Computed values

According to HSE06, a Si dangling bond (backed by three Si, a centre of the Pb family) near the interface of SiO2/Si(111) (1.1 Å into the Si from interface 1) (remark: one site in one model; this method missed its lab check) has a Fermi contact coupling of 29Si at the atom carrying the most spin, charge state 0 of -295.7 MHz.
According to HSE06, an O vacancy near the o-Hf0.5Zr0.5O2(100)/a-SiO2 interface (5.7 Å into the amorphous SiO2 from interface 1, at a site bonded to 2 Si) (remark: one site in one model; this method missed its lab check) has a Fermi contact coupling of 29Si at the atom carrying the most spin, charge state +1 of -1077.8 MHz.
At the HSE06 level, a Si dangling bond (backed by two Si and one O) near the interface of Al2O3/SiO2 on Si(001) (0.5 Å into the Si from interface 4, the lower (001) face of Si against SiO2) (remark: one site in one model; this method missed its lab check) shows a Fermi contact coupling of 29Si at the atom carrying the most spin, charge state 0 of -512.4 MHz.
At the HSE06 level, interstitial H near the interface of Si3N4 on Si(001) (1.6 Å into the Si from interface 2, bonded to 2 Si at charge +1, bonded to 1 Si at charge -1) (remark: one site in one model; this method missed its lab check) shows a Fermi contact coupling of 29Si at the atom carrying the most spin, charge state 0 of -302.3 MHz.